| Compound | Case | Functional | Remark | Result |
|---|---|---|---|---|
| Si-O bond cleavage in SiH3-OH by HF2⁻ in aqueous solution | 1 M etchant, 3 more waters treated explicitly, associative channel | ωB97M-V/C-PCM//B3LYP-D4 | this method missed its lab check; the change with temperature is unreliable | common logarithm of the transition-state theory (TST) rate per bond per second in 1 molar etchant at 80 °C 2.9 |
| vacant O site with 2 N occupying 2 adjacent O sites, near the amorphous Al2O3/amorphous InGa3Zn2O8 interface | distance from interface 1 into the amorphous Al2O3: 0.7 Å | HISS | one site in one model; the glass itself may hold the carrier; includes a wider rearrangement of the stack; the same calculation in HSE06 missed its lab check | trap energy E_T − E_V for the +2/0 transition, with respect to the a-InGa3Zn2O8 valence band 2.84 eV |
| pristine Cu(111) | O atom (bonded to C and Hf, and to Cu of the surface; one of 2 alike) of intact adsorbed Hf(OMe)4, adsorption density 1.14 nm⁻² | PBEsol ΔSCF on r2SCAN+rVV10 geometries | its lab check passed, but had no case like this | E_B(O 1s) (E_F = 0, calibrated to one experimental line) 531.19 eV |
| wurtzite gallium mononitride | Sb_N defect, charge +1, spin 1/2, about C1 symmetry, nucleus: Sb with 4 Ga at 2.40 to 2.48 Å, part of the defect and with the most spin | DD-PBE0 on HSE06 geometries | the isotropic part lacks core polarization | ¹²¹Sb Fermi contact hyperfine constant -156 MHz; axial hyperfine parameter b of ¹²¹Sb (A∥ = A_iso + 2b) 393 MHz |
| freestanding (-111)-oriented monoclinic ZrO2 (P21/c) thin film with a thickness of 8 cation layers | unpassivated | one-shot HSE06 on r2SCAN+rVV10 orbitals and geometries | not checked against measurements; the k-mesh can miss a band edge | average ionization potential of the two surfaces 7.60 eV; EA (average of both surfaces) 2.55 eV; calculated band gap (counting any surface states) 5.0 eV |
| O3 on O/Rh(111) at an O precoverage of 6.0 atoms/nm² | simulation cell of 1.01 nm² in the surface plane | optB88-vdW//rev-vdW-DF2 | the same calculation in rev-vdW-DF2 missed its lab check on clean surfaces; an adsorbed state may be short-lived; it may split as it lands | adsorption energy E_ads (negative = bound) -2.32 eV |
| gas-phase reaction Sc(tBu)3 → Sc(tBu)2 + tBu | - | a collision-limit estimate on r2SCAN-D4//PBE0-D3(BJ) | not checked against measurements | upper-limit estimate of log10(k_∞ / s⁻¹) at T = 200 °C -5.2; upper-limit estimate of log10(k_∞ / s⁻¹) at T = 300 °C -0.7; upper-limit estimate of log10(k_∞ / s⁻¹) at T = 400 °C 2.4 |
| amorphous indium gallium zinc oxide with an atomic ratio of In:Ga:Zn = 1:3:6 | Zn atom (bonded to 4 O; 2.94 Å from the defect) at an O vacancy holding two H (charge +2; as one H on metal and a hydroxyl; the missing O was bonded to 1 Ga and 3 Zn; nearest metals Ga at 1.8 Å, Zn at 2.1 Å, Zn at 2.3 Å, Zn at 2.8 Å and Zn at 3.3 Å) | HSE06 on r2SCAN geometries | such values missed their lab check; a learned potential made the glass; the structure isn't a minimum in HSE06 | ⁶⁷Zn C_Q -35.2 MHz |